{"formula": "Nb2Ga5", "sg": "P4/mbm", "xc": "r2SCAN", "shear modulus [GPa]": 84.5, "Young's modulus [GPa]": 206, "Poisson ratio": 0.22, "density [g/cm³]": 7.45, "hydrostatic bulk modulus [GPa]": 120, "universal anisotropy index": 0.10}
{"formula": "KLiBe2F6", "sg": "C2/c", "xc": "r2SCAN", "distance to the next valence band [eV]": 0.00}
{"formula": "LaCrFeC2", "sg": "I-4m2", "xc": "r2SCAN", "net magnetic moment [μB/atom]": 0.5}
{"formula": "C11H11CuNO7", "sg": "P-1", "xc": "r2SCAN+rVV10", "mean Bader charge (N) [e]": -1.29, "mean Bader charge (H) [e]": 0.39, "mean Bader charge (Cu) [e]": 1.25, "mean Bader charge (C) [e]": 0.40, "mean Bader charge (O) [e]": -1.24}
{"formula": "FrSnS3", "sg": "P-1", "xc": "HSE06", "computed least direct gap [eV]": 2.87, "computed band gap with spin-orbit coupling [eV]": 2.75, "computed least direct gap with spin-orbit coupling [eV]": 2.87}
{"formula": "ZrNi2Ga4", "sg": "Pnma", "xc": "r2SCAN", "states at the Fermi level per eV per atom of its element (Zr 4d)": 0.87, "states at the Fermi level per eV per atom of its element (Ni 3d)": 0.36, "states at the Fermi level per eV per atom of its element (Ga 4s)": 0.035, "states at the Fermi level per eV per atom of its element (Ga 4p)": 0.24}
{"formula": "AgHg(CO3)2", "sg": "C2/c", "xc": "r2SCAN shifted to the HSE06 gap", "refractive index at 589 nm (at 4° from c)": 1.64, "refractive index at 589 nm (along b)": 2.02, "refractive index at 589 nm (nearly perpendicular to the bc plane)": 1.91}
{"formula": "ScRu3Al2", "sg": "Cmmm", "xc": "r2SCAN", "shear modulus [GPa]": 82.0, "Young's modulus [GPa]": 214, "Poisson ratio": 0.31, "density [g/cm³]": 7.78, "hydrostatic bulk modulus [GPa]": 183, "universal anisotropy index": 0.12}
{"formula": "TaNb4Sb4", "sg": "I4/m", "xc": "r2SCAN", "volume [Å³/atom]": 21}
{"formula": "Ag3TeBr2Cl6", "sg": "C2/m", "xc": "r2SCAN+rVV10", "net magnetic moment [μB/atom]": 0.0}
{"formula": "Mg3Cu2Al", "sg": "Fd-3m", "xc": "r2SCAN", "field gradient Vzz (Mg) [×10²¹ V/m²]": -1.08, "field gradient's asymmetry (Mg)": 0.45, "quadrupole coupling size (Mg) [MHz]": 5.19, "highest NQR line (Mg) [MHz]": 1.50, "field gradient Vzz (Cu) [×10²¹ V/m²]": -0.98, "field gradient's asymmetry (Cu)": 0.00}
{"formula": "K2Sc2PaSe6", "sg": "C2/m", "xc": "r2SCAN+rVV10 shifted to the HSE06 gap", "refractive index at 589 nm (perpendicular to the ab plane)": 2.20, "refractive index at 589 nm (along b)": 2.46, "refractive index at 589 nm (along a)": 2.46}
{"formula": "Cs2CdI3Br", "sg": "Immm", "xc": "r2SCAN+rVV10", "electron density of states mass [m_e]": 0.49, "effective density of conduction states at 300 K [per cm³]": 8.5e+18, "distance to the next conduction band [eV]": 2.55, "hole mass [m_e]": 3.1, "hole density of states mass [m_e]": 9.1, "effective density of valence states at 300 K [per cm³]": 6.9e+20}
{"formula": "Sc3Al2", "sg": "P4_2/mnm", "xc": "r2SCAN", "electrons per atom (filled shells, Sc 3d)": 1.8, "band centre from the Fermi level (filled shells, Sc 3d) [eV]": -1.14, "electrons per atom (filled shells, Al 3p)": 2.6, "band centre from the Fermi level (filled shells, Al 3p) [eV]": -2.14}
{"formula": "Ba6AmO8", "sg": "Fm-3m", "xc": "HSE06", "computed band gap [eV]": 2.5}
{"formula": "CaLa4Co", "sg": "P2_1/m", "xc": "r2SCAN", "net magnetic moment [μB/atom]": 0.0}
{"formula": "Tl2FeP2O6", "sg": "C2/m", "xc": "r2SCAN+U", "Neel temperature [K]": 5.4, "mean field temperature [K]": 7.5, "Curie Weiss temperature [K]": -8.3, "magnon bandwidth [meV]": 1.1, "fastest magnon speed [km/s]": 1.0, "slowest magnon speed [km/s]": 0.32}
{"formula": "La3N2Cl", "sg": "P6_3/mmc", "xc": "r2SCAN", "mean Bader basin volume (La) [Å³]": 22.2, "mean Bader basin volume (N) [Å³]": 16.1, "mean Bader basin volume (Cl) [Å³]": 27.5}
{"formula": "TaRhB2", "sg": "Pnma", "xc": "r2SCAN", "mean Bader basin volume (Ta) [Å³]": 11.9, "mean Bader basin volume (Rh) [Å³]": 14.6, "mean Bader basin volume (B) [Å³]": 8.0}
{"formula": "La2Rh4Bi3", "sg": "Cmce", "xc": "r2SCAN", "states at Fermi level with spin-orbit coupling [per eV per atom]": 0.63}
{"formula": "TiIrTe4", "sg": "P2/m", "xc": "r2SCAN+rVV10", "states at the Fermi level per eV per atom of its element (Ti 3d)": 0.49, "states at the Fermi level per eV per atom of its element (Ir 5d)": 0.64, "states at the Fermi level per eV per atom of its element (Te 5s)": 0.008, "states at the Fermi level per eV per atom of its element (Te 5p)": 0.41}
{"formula": "V12FeSi3", "sg": "Pmmm", "xc": "r2SCAN", "shear modulus [GPa]": 100, "Young's modulus [GPa]": 257, "Poisson ratio": 0.28, "density [g/cm³]": 6.15, "hydrostatic bulk modulus [GPa]": 197, "universal anisotropy index": 0.08}
{"formula": "ScHf2As3", "sg": "C2/m", "xc": "r2SCAN", "plasma frequency [eV]": 2.99, "rms Fermi velocity [×10⁵ m/s]": 4.58, "resistivity times mean free path [×10⁻¹⁶ Ω m²]": 26.6, "lowest plasma frequency [eV]": 2.51, "highest plasma frequency [eV]": 3.44, "resistivity times mean free path along best axis [×10⁻¹⁶ Ω m²]": 20.7}
{"formula": "MnSc2HfS6", "sg": "R3", "xc": "r2SCAN shifted to the HSE06 gap", "computed onset above band gap [eV]": 0.13, "onset of direct absorption at 10 per μm [eV]": 2.72, "direct absorption at 589 nm [per μm]": 0.00, "efficiency of an ideal solar cell 0.5 μm thick by direct absorption [%]": 10.3}